{"compound": "HfO₂:Nb,N (P21/c monoclinic) with 6.25% cation-site Nb and 3.12% anion-site N", "system": "stress-free, Hf₃₀Nb₂O₆₂N₂ SQS supercell, one configuration", "method": "DFT (PBEsol)", "remark": "not checked against measurements", "min(a_pc, b_pc, c_pc) [Å]": 5.088, "median of the three pseudocubic lattice parameters [Å]": 5.166, "max(a_pc, b_pc, c_pc) [Å]": 5.273}